Computed values

According to PBEsol on r²SCAN+rVV10 geometries, an orthorhombic (Pca2_1) Hf0.5Zr0.5O2(111) ferroelectric capacitor with Ru(0001) electrodes at zero bias (6 cation planes thick, ordered alloy, hcp Ru strained to fit the film, abrupt single-domain model, polarization counted from cubic fluorite, polarized from bottom to top, with one added H atom just under cation plane 6 from the bottom (by its place in the cubic fluorite), one per 45 Å², neutral cell) (remark: not checked against measurements) has a formation energy of the added H (relative to H2 at 0 K, uncorrected) of 0.36 eV.